rhombohedral Ba3V2O8(0001) deposited on orthorhombic LaYO3(110) by r2SCAN+rVV10 with HSE06 band edges => valence band step from LaYO3 to Ba3V2O8 -1.61 eV, conduction band step from LaYO3 to Ba3V2O8 -2.62 eV
tetragonal TiAlN2(001) [rock salt (100)] deposited on cubic ScAuSn(100) by r2SCAN+rVV10 => shortest distance across the interface 2.24 Å, interfacial dipole -2.47 eV
Rh(111) on Ti-ended PbTiO3(100) (tetragonal perovskite structure) by r2SCAN+rVV10 (remark: this method failed a lab check: a work of adhesion's change between two substrates) => separation work 1.70 J m-2, work of adhesion (limited to the metal's work of cohesion) 1.70 J m-2, Young contact angle θY 111 deg
hexagonal Hf5Al3N(10-10) deposited on cubic ThNiSn(110) by r2SCAN+rVV10 (remark: this method failed a lab check: work of separation) => ideal work of separation (W_sep) 2.92 J m-2
tetragonal Sn(110) deposited on tetragonal TiAlN2(110) [rock salt (100)], lattice match 3 by r2SCAN+rVV10 => ideal work of separation (W_sep) 1.05 J m-2, shortest distance across the interface 2.80 Å, contact potential difference 2.12 eV
trigonal GaAsO4(0001) with a hexagonal Nb4AlC3(0001) overlayer by r2SCAN+rVV10 with HSE06 band edges (remark: this method failed a lab check: a barrier's change between two metals on one substrate) => ΦBn 0.582 eV, ΦBp 4.73 eV
rhombohedral MnTiO3(10-14) deposited on cubic Cs2PbCl6(110) by r2SCAN+rVV10 with HSE06 band edges => valence band step from Cs2PbCl6 to MnTiO3 0.813 eV, conduction band step from Cs2PbCl6 to MnTiO3 1.75 eV
cubic NaF(100) deposited on cubic HfO2(111) by r2SCAN+rVV10 with HSE06 band edges => valence band step from HfO2 to NaF -2.39 eV, conduction band step from HfO2 to NaF 1.02 eV
monolayer α-In2Se3 (octahedral In down) on ZrSiSe by r2SCAN+rVV10 with HSE06 band edges (remark: this method failed a lab check: a barrier's change between two contacts, against spectra) => ΦBn -0.123 eV, ΦBp 1.66 eV
NbSb on amorphous Al2O3 by DFT (r2SCAN) (remark: a learned potential made the glass; this method failed a lab check: effective work function on HfO₂) => effective workfunction Φ_eff 4.49 eV
tetragonal InPS4(100) deposited on hexagonal AlN(10-10) by r2SCAN+rVV10 => ideal work of separation (W_sep) 0.752 J m-2, shortest distance across the interface 1.74 Å, interfacial dipole 1.12 eV
WSeS on MoTeSe by r2SCAN+rVV10 with HSE06 band edges (remark: this method failed a lab check: barrier for holes) => valence band step from WSeS to MoTeSe 0.144 eV